DFT results

Formula	Space group	Functional	Mean Bader charge (Ag) [e]	Mean Bader charge (Dy) [e]	Mean Bader charge (Zr) [e]	Mean Bader charge (S) [e]
AgDyS4Zr	Imma, #74	DFT (r2SCAN)	0.51	1.96	2.21	-1.17